First-principles data

PtMo5Nb6 (Immm)
functional: r²SCAN
minimum directional plasma frequency: 4.17 eV
maximum plasma frequency over all directions: 5.03 eV
intraband plasma frequency for a-axis polarisation: 4.17 eV
ωp,b: 5.03 eV
plasma frequency for light polarized along c: 4.41 eV
root-mean-square Fermi speed ⟨v_F²⟩^(1/2): 5.32 10⁵ m/s

NiAs-type ScTe (P63/mmc)
functional: GGA-PBEsol
minimum directional plasma frequency: 2.94 eV
maximum plasma frequency over all directions: 3.65 eV
intraband plasma frequency for a-axis polarisation: 2.94 eV
ωp,b: 2.94 eV
plasma frequency for light polarized along c: 3.65 eV
root-mean-square Fermi speed ⟨v_F²⟩^(1/2): 3.46 10⁵ m/s